Computed values

## isolated system of one neutral arsenic atom and one neutral tellurium atom, lowest electronic state found, head-on collision, vs. center-of-mass energy
scalar-relativistic ωB97M-V results
remark: not checked against measurements
distance of closest approach at 1000 eV: 0.665 Å
distance of closest approach at 3000 eV: 0.4701 Å